SiH<sub>3</sub>Cl on the Si/Ti-terminated C54 TiSi<sub>2</sub>(131) surface (a < b < c setting)
functional: RPBE//rev-vdW-DF2
remark: the same calculation in rev-vdW-DF2 missed its lab check; some starts fell apart, so it may be short-lived
ΔE<sub>ads</sub> (negative for stable adsorption): -0.70 eV
formation energy relative to SiH<sub>4</sub>(g), HCl(g) and H<sub>2</sub>(g): -1.39 eV

Mo((CH3)3CN)2(N(CH3)2)2 adsorbed on Mo(110) precovered with 9.1 H per nm², simulation cell of 1.75 nm² in the surface plane
functional: optB88-vdW//rev-vdW-DF2
remark: the same calculation in rev-vdW-DF2 missed its lab check on clean surfaces
ΔE<sub>ads</sub> (negative for stable adsorption): -4.20 eV
shift in adsorption energy vs. the clean surface (positive if weaker): 0.48 eV

RuCp2 adsorbed on bare amorphous InGaZnO4, 0.86 intact molecules per nm²
functional: r²SCAN+rVV10
remark: not checked against measurements; one small patch, and a learned potential made the glass; a bond of the surface opens
binding energy to the surface (negative if bound): -1.81 eV

atomic S adsorbed on Si(100)-(2×1), with one H on each dimer atom, θ = 0.85 nm⁻²
functional: r²SCAN+rVV10
remark: not checked against measurements; a bond of the surface opens
binding energy to the surface (negative if bound): -4.49 eV

Ru(dmpd)2 adsorbed on Ru(0001) precovered with 7.5 NH per nm², 1.59 nm² cell, dmpd: 2,4-dimethylpentadienyl
functional: r²SCAN+rVV10//rev-vdW-DF2
remark: the same calculation in rev-vdW-DF2 missed its lab check on clean surfaces
ΔE<sub>ads</sub> (negative for stable adsorption): -0.54 eV

H<sub>2</sub>O adsorbed on the clean β-Si<sub>3</sub>N<sub>4</sub>(0001) surface, 0.67 intact molecules per nm²
functional: RPA@PBEsol//r²SCAN+rVV10
remark: not checked against measurements; the search probably missed a loosely bound state; the surface is metastable, as it has a lower form; at best metastable, as a reacted form is lower in r2SCAN+rVV10
binding energy to the surface (negative if bound): 1.38 eV

pyridine adsorbed on amorphous Al2O3 with 7.2 OH per nm², coverage 0.90 per nm², intact
functional: RPA+rSE@PBEsol//r²SCAN+rVV10
remark: not checked against measurements; one small patch, and a learned potential made the glass; the surface is metastable, as it has a lower form
binding energy to the surface (negative if bound): -1.45 eV

HCl adsorbed on the clean TaC(100) surface, 0.78 intact molecules per nm²
functional: vdW-DF2
remark: the same calculation in r2SCAN+rVV10 missed its lab check; at best metastable, as a reacted form is lower in r2SCAN+rVV10
binding energy to the surface (negative if bound): -0.25 eV

W(NtBu)2(NMe2)2 adsorbed on bare cubic TaN(100), distorted, 0.65 intact molecules per nm²
functional: r²SCAN+rVV10
remark: this method missed its lab check; the thin slab distorts; the surface is metastable, as it has a lower form; at best metastable, as a reacted form is lower in r2SCAN+rVV10; a bond of the surface opens
binding energy to the surface (negative if bound): -4.83 eV

SiI<sub>4</sub>(ads) on NiSi<sub>2</sub>(111) with Si termination
functional: r²SCAN+rVV10//rev-vdW-DF2
remark: the same calculation in rev-vdW-DF2 missed its lab check; an adsorbate has partly split
ΔE<sub>ads</sub> (negative for stable adsorption): -0.74 eV
formation energy relative to HI(g), SiH<sub>4</sub>(g) and H<sub>2</sub>(g): -3.49 eV

Pt(MeCp)Me3 adsorbed on TiN(111), with a full layer of O in the places of the next N, and H on one O in three, 1.08 intact molecules per nm²
functional: rev-vdW-DF2
remark: not checked against measurements; an idealized termination
binding energy to the surface (negative if bound): -0.78 eV

GaMe2Cl adsorbed on α-cristobalite SiO2(101) with 4.9 single silanols per nm², coverage 0.61 per nm², intact
functional: rev-vdW-DF2//r²SCAN+rVV10
remark: the same calculation in r2SCAN+rVV10 missed its lab check; counts from the monomer, though the vapour can be largely dimers
binding energy to the surface (negative if bound): -0.98 eV

atomic I adsorbed on Al-terminated Al3Ti(110)
functional: rev-vdW-DF2
remark: this method missed its lab check
ΔE<sub>ads</sub> (negative for stable adsorption): -2.71 eV
formation energy relative to HI(g) and H<sub>2</sub>(g): -1.59 eV

TiF4 adsorbed on bare CoSi2(111), ending in a Si-Co-Si trilayer, coverage 0.91 per nm², intact
functional: r²SCAN+rVV10
remark: not checked against measurements
binding energy to the surface (negative if bound): -1.05 eV

H<sub>2</sub> adsorbed on the clean, buckled-dimer Ge(100)-p(2×2) surface, 0.78 intact molecules per nm²
functional: r²SCAN+rVV10
remark: this method missed its lab check
binding energy to the surface (negative if bound): -0.06 eV

SiH4 adsorbed on hydroxylated monoclinic HfO2(-111), with 2.3 terminal OH, 2.3 bridging OH and 2.3 H2O per nm², coverage 0.76 per nm², intact
functional: rev-vdW-DF2//r²SCAN+rVV10
remark: not checked against measurements
binding energy to the surface (negative if bound): -0.29 eV